First-principles data

According to r2SCAN+U, Na$_{2}$NiMn$_{2}$O$_{6}$ (C2/m) has a ⟨V$_{Bader}$⟩(Na) of 8.0 Å3, a ⟨V$_{Bader}$⟩(Ni) of 8.7 Å3, a ⟨V$_{Bader}$⟩(Mn) of 6.7 Å3 and a ⟨V$_{Bader}$⟩(O) of 13.3 Å3.

At the r²SCAN level, ZnAl$_{2}$(SeO$_{3}$)$_{4}$ (Pc) shows a ⟨V$_{Bader}$⟩(Zn) of 10.7 Å3, a ⟨V$_{Bader}$⟩(Al) of 3.3 Å3, a ⟨V$_{Bader}$⟩(Se) of 14.7 Å3 and a ⟨V$_{Bader}$⟩(O) of 14.3 Å3.

At the r²SCAN level, Ru$_{2}$PdGa$_{3}$ (P4/mmm) shows a ⟨V$_{Bader}$⟩(Ru) of 16.3 Å3, a ⟨V$_{Bader}$⟩(Pd) of 16.8 Å3 and a ⟨V$_{Bader}$⟩(Ga) of 11.2 Å3.

According to r²SCAN, Sr$_{3}$Ca$_{2}$Mg$_{4}$ (P$\bar{3}$m1) has a ⟨V$_{Bader}$⟩(Sr) of 26.7 Å3, a ⟨V$_{Bader}$⟩(Ca) of 21.3 Å3 and a ⟨V$_{Bader}$⟩(Mg) of 51.1 Å3.

According to r²SCAN, YNb2Co9 (R-3m) has a ⟨V$_{Bader}$⟩(Y) of 13.6 Å3, a ⟨V$_{Bader}$⟩(Nb) of 14.8 Å3 and a ⟨V$_{Bader}$⟩(Co) of 12.9 Å3.

At the r²SCAN level, Ca$_{2}$ZnIn$_{3}$ (Cm) shows a ⟨V$_{Bader}$⟩(Ca) of 15.6 Å3, a ⟨V$_{Bader}$⟩(Zn) of 24.0 Å3 and a ⟨V$_{Bader}$⟩(In) of 32.5 Å3.

According to r²SCAN, Cu5Zn2Si (I4/mmm) has a ⟨V$_{Bader}$⟩(Cu) of 11.7 Å3, a ⟨V$_{Bader}$⟩(Zn) of 12.2 Å3 and a ⟨V$_{Bader}$⟩(Si) of 13.4 Å3.

According to r²SCAN, Y$_{2}$O$_{2}$(SeO$_{4}$) (I4$_{1}$/acd) has a ⟨V$_{Bader}$⟩(Y) of 12.5 Å3, a ⟨V$_{Bader}$⟩(Se) of 7.3 Å3 and a ⟨V$_{Bader}$⟩(O) of 13.5 Å3.

According to r2SCAN+U, KBaFeF$_{6}$ (P312) has a ⟨V$_{Bader}$⟩(K) of 18.7 Å3, a ⟨V$_{Bader}$⟩(Ba) of 27.3 Å3, a ⟨V$_{Bader}$⟩(Fe) of 7.3 Å3 and a ⟨V$_{Bader}$⟩(F) of 17.1 Å3.

According to r²SCAN, YNi$_{2}$Al$_{2}$ (P4/nmm) has a ⟨V$_{Bader}$⟩(Y) of 15.3 Å3, a ⟨V$_{Bader}$⟩(Ni) of 23.4 Å3 and a ⟨V$_{Bader}$⟩(Al) of 9.5 Å3.

At the r²SCAN level, Hf2CoB2 (Cmmm) shows a ⟨V$_{Bader}$⟩(Hf) of 12.5 Å3, a ⟨V$_{Bader}$⟩(Co) of 16.3 Å3 and a ⟨V$_{Bader}$⟩(B) of 10.4 Å3.

According to r2SCAN+U, green phase Gd211 has a ⟨V$_{Bader}$⟩(Ba) of 23.1 Å3, a ⟨V$_{Bader}$⟩(Gd) of 14.0 Å3, a ⟨V$_{Bader}$⟩(Cu) of 9.9 Å3 and a ⟨V$_{Bader}$⟩(O) of 13.3 Å3.

According to r²SCAN, Pt$_{5}$Au$_{3}$ (Pmmm) has a ⟨V$_{Bader}$⟩(Pt) of 16.1 Å3 and a ⟨V$_{Bader}$⟩(Au) of 16.0 Å3.

According to r2SCAN+rVV10, C12H16CoN2O8 (Imm2) has a ⟨V$_{Bader}$⟩(N) of 12.3 Å3, a ⟨V$_{Bader}$⟩(H) of 3.6 Å3, a ⟨V$_{Bader}$⟩(Co) of 9.0 Å3, a ⟨V$_{Bader}$⟩(C) of 9.6 Å3 and a ⟨V$_{Bader}$⟩(O) of 16.6 Å3.

At the r2SCAN+rVV10 level, CsAg2AuTe2 (C2/m, No. 12) shows a ⟨V$_{Bader}$⟩(Cs) of 37.8 Å3, a ⟨V$_{Bader}$⟩(Ag) of 20.5 Å3, a ⟨V$_{Bader}$⟩(Au) of 24.1 Å3 and a ⟨V$_{Bader}$⟩(Te) of 37.6 Å3.

At the r²SCAN level, NaTbS$_{2}$ (R$\bar{3}$m) shows a ⟨V$_{Bader}$⟩(Na) of 9.4 Å3, a ⟨V$_{Bader}$⟩(Tb) of 16.0 Å3 and a ⟨V$_{Bader}$⟩(S) of 33.0 Å3.